| formula | symmetry | system | observed | functional | remark | result |
|---|---|---|---|---|---|---|
| vanadium trialuminide (VAl3) | I4/mmm | fixed NbAl3 cell | - | PBEsol | - | calculated band gap 0.00 eV |
| Al1 Ge1 Ni2 | Fm-3m | fixed Ni2MnGe cell | - | PBE | - | lowest optical phonon at the zone centre (negative if imaginary) 129.7 cm⁻¹ |
| Ba2SnPbO6 | Fm-3m | -2% biaxial strain in the (001) plane | - | PBE | - | volume 15.1 Å³ per atom |
| Bi1 Nb1 Se4 | P2/m | (100) plane strained biaxially by +1.5% | - | PBE+D3(BJ) | - | longest distance from Nb to its first shell of neighbours 2.640 Å; strain normal to the (100) plane -1.062 % |
| Co1 Cu1 Nb2 | P4/mmm | - | - | PBEsol | - | density of states within about 0.2 eV of the Fermi level 0.830 states/eV per atom; mean Fermi velocity 3.388 10⁵ m/s; spin polarisation near the Fermi level 6.04 %; largest spin moment on one atom 1.393 μB |
| Al4 As5 Ga3 P2 | Cm | (010) plane strained biaxially by -1% | - | HSE06@PBE | - | calculated smallest direct gap 2.322 eV |
| Hf1 Se6 Te2 W3 | P-6m2 | - | - | rev-vdW-DF2 | - | formation energy -0.54 eV per atom |
| ordered TiSe0.5S0.5 | Pmc2_1 | - | - | LDA | - | formation energy -1.47 eV per atom |
| Al1 In1 Pt3 Zn3 | Amm2 | - | - | PBE | - | formation energy -0.44 eV per atom |
| ordered GaAs0.5Sb0.5 | Pmm2 | - | - | WC | doubtful | density of states within about 0.2 eV of the Fermi level 0.357 states/eV per atom; mean Fermi velocity 10.41 10⁵ m/s |
| Al1 Mg14 Sb1 | P-6m2 | (10-10) plane strained biaxially by -2.4% | - | BLYP | doubtful | density of states within about 0.4 eV of the Fermi level 0.376 states/eV per atom; energy relative to the unstrained cell 4.700 meV/atom |
| Au2Ni3Sn2 | C2/m | +0.75% uniaxial strain along [001] | - | PBE | - | volume 17.5 Å³ per atom |
| Mo1 N2 Si1 | P3m1 | - | - | PET-OMat-S (machine-learned potential) | - | formation energy -0.62 eV per atom |
| ordered In0.5Al0.5N | P3m1 | pressurized to 4.5 GPa | In0.5Al0.5N (alloy, wurtzite, P63mc): optical gap 2.56 eV (film, sputtered on sapphire, degenerate n-type 10^20-10^21 cm-3, Burstein-Moss shifted) | GW (G₀W₀@PBE) | - | calculated smallest direct gap 1.841 eV |
| Bi5 Sb1 Se4 Te5 | Cm | (001) plane strained biaxially by -2.4% | - | PBE+D3(BJ) | - | longest distance from Sb to its first shell of neighbours 3.153 Å; strain normal to the (001) plane 2.684 % |
| ordered GaP0.375As0.625 | Amm2 | - | - | LDA | - | volume 21.2 Å³ per atom |
| ordered ZnS0.5Se0.5 | P3m1 | - | - | PBEsol0 | - | calculated band gap 3.00 eV |
| Au1 Cu1 O4 | Amm2 | pressurized to 1 GPa | - | optB88-vdW | - | density of states within about 0.2 eV of the Fermi level 0.632 states/eV per atom |
| Ag1 Cr1 S1 Se1 | R3m | uniaxially strained by +1.5% along [0001] | - | PBEsol | - | mean transverse strain -0.661 % |
| Br1 Ga2 Sb1 | Cm | - | - | r²SCAN+D3(BJ) | - | volume 29.1 Å³ per atom |
| Ag1 Cu1 Se3 Sn1 | Cm | uniaxially strained by -0.75% along [100] | - | LDA | - | density of states within about 0.2 eV of the Fermi level 0.098 states/eV per atom |
| LiLa2RuO6 | P21/c | -0.75% biaxial strain in the (010) plane | - | vdW-DF2 | - | magnetic moment 0.30 μB per atom |
| Se4 V1 W1 | P-6m2 | - | - | PBE+D3(BJ) | - | density 7.776 g/cm³; mean distance to the nearest neighbour 2.508 Å; lattice constant a 3.296 Å; lattice constant c 12.50 Å; mean distance from the V site to its 6 nearest neighbours 2.480 Å |
| ordered VW0.5Mo0.5Te4 | P3m1 | (0001) plane strained biaxially by +0.5% | - | rev-vdW-DF2 | - | magnetic moment 0.14 μB per atom |
| Pt3 Se8 Sn1 | C2/m | - | - | GFN1-xTB (tight binding) | - | density of states within about 0.4 eV of the Fermi level 0.305 states/eV per atom |
| Sc2InN3 | Immm | -3.6% uniaxial strain along [100] | - | HSE06 | - | calculated smallest direct gap 2.764 eV |
| ordered Cd0.875Hg0.125S | Cm | - | - | HSE06@PBE | - | calculated band gap 1.89 eV |
| Ba3CdTa2O9 | P-3m1 | +0.75% biaxial strain in the (0001) plane | - | PBE | - | electron effective mass 0.97 electron masses |
| cesium strontium bromide (CsSrBr3) | P1 | - | - | LDA | - | volume 38.6 Å³ per atom |
| As1 B1 Ga1 P1 | R3m | uniaxially strained by +1.5% along [1-100] | - | r²SCAN+rVV10 | - | energy relative to the unstrained cell 2.180 meV/atom; uniaxial stress, positive in tension 2.799 GPa |
| Gd1 Zn2 | P6/mmm | pressurized to 3 GPa | - | PBEsol | - | calculated band gap 0.00 eV |
| tungstenite (tungsten disulfide) | P6_3/mmc | - | - | rev-vdW-DF2 | - | elastic constant C33 52.83 GPa; elastic constant C44 17.02 GPa; Poisson's ratio (Hill average) 0.208 |